Relaxed structures from a DFT study of an ordered monolayer of the carboxylic acid C11H5F17O2 (R-COOH → RCOO* + ½ H2, R = 1H,1H,2H,2H-perfluorodecyl) on bare Mo(110)

They can include metastable forms, forms that only their symmetry keeps from distorting, and reference structures, such as a clean host or a free molecule. Many lattices were held, and may come from another functional. Learned potentials proposed many of the starting structures, and made any amorphous part.

A slab (11 C, 17 F, 4 H, 16 Mo and 2 O atoms), relaxed in rev-vdW-DF2 with the first 8 atoms held:
50
Lattice="5.4456 0 0 -1.8152 5.1342 0 0 0 42" pbc="T T F"
Mo 0.908 1.284 1
Mo 3.63 1.284 1
Mo 0 3.851 1
Mo 2.723 3.851 1
Mo 0 0 3.223
Mo 2.723 0 3.223
Mo -0.908 2.567 3.223
Mo 1.815 2.567 3.223
Mo 3.644 1.277 5.416
Mo 0.901 1.283 5.489
Mo 2.71 3.837 5.458
Mo -0.012 3.859 5.468
Mo 2.843 0.085 7.588
Mo 1.772 2.622 7.637
Mo 4.467 2.58 7.613
Mo -1.761 5.108 7.716
O 0.313 2.865 9.269
O -0.303 5.133 9.333
C -0.675 3.814 9.527
H 3.373 2.612 10.587
C 3.973 3.516 10.781
H 3.27 4.346 10.96
H 0.301 2.66 11.722
C -0.571 3.272 12.007
H -0.205 4.216 12.441
F 3.643 1.305 12.538
C 4.103 2.508 13.064
F 2.986 3.22 13.454
F 0.508 1.312 13.917
C -0.487 2.17 14.326
F 0.095 3.329 14.757
F 3.527 0.417 15.07
C 4.184 1.523 15.527
F 3.266 2.431 15.972
F 0.531 0.151 16.3
C -0.352 1.096 16.738
F 0.346 2.19 17.161
F 1.813 4.529 17.548
C 4.301 0.507 17.963
F 3.398 1.44 18.386
F -1.105 4.361 18.772
C 5.204 0.114 19.189
F 0.376 1.238 19.655
F 2.068 3.414 19.973
C 2.608 4.596 20.383
F 3.417 0.296 20.781
F -0.919 3.492 21.339
C 3.481 4.292 21.648
F 0.318 0.297 22.203
F 2.705 3.656 22.554

A slab (11 C, 17 F, 4 H, 20 Mo and 2 O atoms), relaxed in rev-vdW-DF2 with the first 10 atoms held:
54
Lattice="-6.3532 2.5671 0 -0.9076 -5.1342 0 0 0 42" pbc="T T F"
Mo -2.723 -3.851 1
Mo -6.353 -1.284 1
Mo -3.63 -1.284 1
Mo -0.908 -1.284 1
Mo -4.538 1.284 1
Mo -4.538 -2.567 3.223
Mo -1.815 -2.567 3.223
Mo -5.446 0 3.223
Mo -2.723 0 3.223
Mo 0 0 3.223
Mo -6.348 -1.263 5.437
Mo -3.628 -1.313 5.448
Mo -0.898 -1.259 5.444
Mo -2.718 -3.871 5.477
Mo -4.522 1.267 5.468
Mo -1.823 -2.644 7.604
Mo -4.614 -2.505 7.606
Mo -5.404 -0.054 7.578
Mo -2.7 -0.043 7.696
Mo -6.3 2.46 7.661
O -3.357 -3.408 9.064
O -1.145 -0.078 9.38
C -2.048 -3.819 9.493
H -5.876 -0.528 10.347
C -1.646 -3.264 10.834
H -1.838 -2.179 10.833
C -6.522 -0.975 11.13
H -6.321 -2.058 11.152
H -2.284 -3.729 11.609
F -3.833 0.089 12.03
F -6.301 1 12.431
C -6.124 -0.377 12.46
F -4.362 -1.975 12.645
C -4.638 -0.648 12.865
F -6.928 -0.868 13.462
F -2.129 0.555 14.003
C -4.32 -0.328 14.369
F -2.328 -1.604 14.488
F -4.818 0.911 14.663
C -2.804 -0.356 14.764
F -4.963 -1.264 15.122
F -1.129 -4.682 15.948
C -2.535 -0.009 16.279
F -3.734 -3.819 16.455
F -0.779 -1.595 16.611
C -1.06 -0.265 16.75
F -3.36 -0.752 17.069
F -5.705 -1.923 17.99
C -0.779 0.125 18.244
F -1.967 -3.687 18.433
F -5.306 1.163 18.608
C -6.564 -2.67 18.713
F -1.582 -0.619 19.059
F -6.471 -2.301 20.011

A slab (11 C, 17 F, 4 H, 20 Mo and 2 O atoms), relaxed in rev-vdW-DF2 with the first 10 atoms held:
54
Lattice="-6.3532 2.5671 0 -0.9076 -5.1342 0 0 0 42" pbc="T T F"
Mo -2.723 -3.851 1
Mo -6.353 -1.284 1
Mo -3.63 -1.284 1
Mo -0.908 -1.284 1
Mo -4.538 1.284 1
Mo -4.538 -2.567 3.223
Mo -1.815 -2.567 3.223
Mo -5.446 0 3.223
Mo -2.723 0 3.223
Mo 0 0 3.223
Mo -3.642 -1.308 5.445
Mo -0.888 -1.253 5.431
Mo -2.725 -3.857 5.471
Mo -6.344 -1.277 5.455
Mo -4.543 1.286 5.471
Mo -1.779 -2.586 7.565
Mo -5.4 -0.044 7.595
Mo -2.756 -0.007 7.576
Mo -4.587 -2.543 7.667
Mo -0.016 -0.076 7.688
O -3.116 -2.803 9.237
O -1.43 0.125 9.339
C -2.078 -3.666 9.534
H -6.018 -1.981 10.336
H -1.071 -2.212 10.689
C -1.382 -3.263 10.814
C -6.561 -1.587 11.218
F -4.7 -0.095 11.194
H -2.136 -3.274 11.617
H -6.911 -2.456 11.798
C -5.552 -0.798 12.034
F -4.232 -2.75 12.234
F -2.562 -0.714 12.771
F -6.175 0.15 12.827
C -4.715 -1.704 12.98
C -3.51 -1.017 13.713
F -5.585 -2.208 13.906
F -2.338 -3.018 14.216
F -3.949 0.141 14.286
C -2.838 -1.901 14.827
F -0.783 -0.666 14.753
C -1.692 -1.178 15.629
F -3.784 -2.279 15.73
F -6.753 -0.596 15.967
F -2.259 -0.15 16.33
F -5.171 1.55 16.538
C -0.937 -2.108 16.648
C -6.126 1.158 17.428
F -1.842 -2.578 17.557
F -4.917 -0.863 17.947
F -0.254 -0.31 18.081
C -5.416 0.264 18.501
F -4.393 0.976 19.026
F -6.266 -0.072 19.494
